Computed values

Compound	Space group	Theory	Compression modulus [GPa]
VAlInF6	#149	r2SCAN+U	43